1. monoclinic Al3In2P5 (C2): DFT (r2SCAN) (remark: doubtful) effective mass of electrons 0.35 m₀
2. tetragonal PtCo2V (P4/mmm), Vac_{Co}⁰, 32-atom cell: r2SCAN+rVV10 (remark: doubtful) N(E) within ~0.4 eV of EF 0.720 states/eV per atom, near-EF spin polarization -74.25 %, total magnetic moment per cell 6.098 μ_B, maximum atom-resolved spin moment 1.672 μ_B